| crystal | space group | method | bulk modulus B [GPa] |
|---|---|---|---|
| Co2NiCu | P-6m2 | EAM (force field) | 158 |
| Sc5InN6 | C2/m | MACE-MPA-0+D3(BJ) (machine-learned potential) | 207 |